* H₂ on Ru(0001) with one hcp-hollow O per four surface Ru atoms in a (2×2) arrangement, coverage 0.99 × 10¹⁴ cm⁻², molecular state: r2SCAN+rVV10 (remark: partly dissociated, with a bond stretched by over 18%) min. d(H–Ru), adsorbate H to surface Ru 1.75 Å, largest change in d(H–H) from the free to the adsorbed molecule 0.136 Å